First-principles data

r²SCAN shifted to the HSE06 gap predicts that Na2AgAsO4 (Pmn2_1, no. 31) has a direct absorption edge (α = 1 μm⁻¹) of 3.85 eV, a calculated absorption onset energy minus bandgap of 0.56 eV, a direct absorption edge (α = 10 μm⁻¹) of 5.64 eV, an absorption coefficient at 589 nm from direct transitions of 0.00 per μm and a theoretical maximum power conversion efficiency of a 0.5 μm thick solar cell from direct absorption of 0.3 %.
r²SCAN shifted to the HSE06 gap predicts that K2SbCl3F2 (P2_12_12_1, no. 19) has a direct absorption edge (α = 1 μm⁻¹) of 5.23 eV, a calculated absorption onset energy minus bandgap of 0.03 eV, a direct absorption edge (α = 10 μm⁻¹) of 5.29 eV, an absorption coefficient at 589 nm from direct transitions of 0.00 per μm and a theoretical maximum power conversion efficiency of a 0.5 μm thick solar cell from direct absorption of 0.0 %.
r²SCAN+rVV10 shifted to the HSE06 gap predicts that C9H14O2 (P2_1, no. 4) has a direct absorption edge (α = 1 μm⁻¹) of 5.42 eV, a calculated absorption onset energy minus bandgap of 0.17 eV, a direct absorption edge (α = 10 μm⁻¹) of 6.05 eV, an absorption coefficient at 589 nm from direct transitions of 0.00 per μm and a theoretical maximum power conversion efficiency of a 0.5 μm thick solar cell from direct absorption of 0.0 %.
r²SCAN shifted to the HSE06 gap gives CsNa2GaF6 (R3) a direct absorption edge (α = 1 μm⁻¹) of 8.30 eV, a calculated absorption onset energy minus bandgap of 0.24 eV, a direct absorption edge (α = 10 μm⁻¹) of 8.93 eV, an absorption coefficient at 589 nm from direct transitions of 0.00 per μm and a theoretical maximum power conversion efficiency of a 0.5 μm thick solar cell from direct absorption of 0.0 %.
r²SCAN+rVV10 shifted to the HSE06 gap predicts that Tl2ZnI4 (P2_1, no. 4) has a direct absorption edge (α = 1 μm⁻¹) of 3.70 eV, a calculated absorption onset energy minus bandgap of 0.15 eV, a direct absorption edge (α = 10 μm⁻¹) of 3.98 eV, an absorption coefficient at 589 nm from direct transitions of 0.00 per μm and a theoretical maximum power conversion efficiency of a 0.5 μm thick solar cell from direct absorption of 0.6 %.
r²SCAN+U shifted to the HSE06 gap gives Na2Ba6Mn2Ru2O17 (P63/mmc) a direct absorption edge (α = 1 μm⁻¹) of 2.93 eV, a calculated absorption onset energy minus bandgap of 0.06 eV, a direct absorption edge (α = 10 μm⁻¹) of 3.04 eV, an absorption coefficient at 589 nm from direct transitions of 0.00 per μm and a theoretical maximum power conversion efficiency of a 0.5 μm thick solar cell from direct absorption of 5.5 %.
r²SCAN+U shifted to the HSE06 gap gives MgFeV(P2O7)2 (P1) a direct absorption edge (α = 1 μm⁻¹) of 2.92 eV, a calculated absorption onset energy minus bandgap of 0.00 eV, a direct absorption edge (α = 10 μm⁻¹) of 4.57 eV, an absorption coefficient at 589 nm from direct transitions of 0.00 per μm and a theoretical maximum power conversion efficiency of a 0.5 μm thick solar cell from direct absorption of 1.7 %.
r²SCAN+U shifted to the HSE06 gap predicts that RbAg2FeF8 (P-1, no. 2) has a direct absorption edge (α = 1 μm⁻¹) of 2.92 eV, a calculated absorption onset energy minus bandgap of 0.19 eV, a direct absorption edge (α = 10 μm⁻¹) of 3.70 eV, an absorption coefficient at 589 nm from direct transitions of 0.00 per μm and a theoretical maximum power conversion efficiency of a 0.5 μm thick solar cell from direct absorption of 5.0 %.
r²SCAN shifted to the HSE06 gap predicts that KBe2ScF8 (C2/m, no. 12) has a direct absorption edge (α = 1 μm⁻¹) of 8.50 eV, a calculated absorption onset energy minus bandgap of 0.06 eV, a direct absorption edge (α = 10 μm⁻¹) of 9.57 eV, an absorption coefficient at 589 nm from direct transitions of 0.00 per μm and a theoretical maximum power conversion efficiency of a 0.5 μm thick solar cell from direct absorption of 0.0 %.
r²SCAN shifted to the HSE06 gap gives Sr(OH)I (C2/m) a direct absorption edge (α = 1 μm⁻¹) of 5.10 eV, a calculated absorption onset energy minus bandgap of 0.17 eV, a direct absorption edge (α = 10 μm⁻¹) of 5.83 eV, an absorption coefficient at 589 nm from direct transitions of 0.00 per μm and a theoretical maximum power conversion efficiency of a 0.5 μm thick solar cell from direct absorption of 0.0 %.
r²SCAN+rVV10 shifted to the HSE06 gap gives C8H4B2S6 (P2_1/c, no. 14) a direct absorption edge (α = 1 μm⁻¹) of 3.15 eV, a calculated absorption onset energy minus bandgap of 0.12 eV, a direct absorption edge (α = 10 μm⁻¹) of 3.30 eV, an absorption coefficient at 589 nm from direct transitions of 0.00 per μm and a theoretical maximum power conversion efficiency of a 0.5 μm thick solar cell from direct absorption of 3.0 %.
r²SCAN+rVV10 shifted to the HSE06 gap gives C16H22N10O10 (P-1) a direct absorption edge (α = 1 μm⁻¹) of 3.90 eV, a calculated absorption onset energy minus bandgap of 0.03 eV, a direct absorption edge (α = 10 μm⁻¹) of 4.46 eV, an absorption coefficient at 589 nm from direct transitions of 0.00 per μm and a theoretical maximum power conversion efficiency of a 0.5 μm thick solar cell from direct absorption of 0.1 %.